{"formula": "Fe3Co4Ge", "sg": "P4/mmm", "case": "at 8 GPa", "xc": "PBEsol+DMFT", "largest long-lived d-shell local moment in the paramagnetic state [Bohr magnetons]": 2.488, "maximum equal-time d-shell moment [Bohr magnetons]": 2.722}
{"formula": "AsGa4PSb2", "sg": "Pmm2, orthorhombic", "xc": "LDA", "lowest ω_opt(Γ) (< 0 if imaginary) [cm^-1]": 44.17}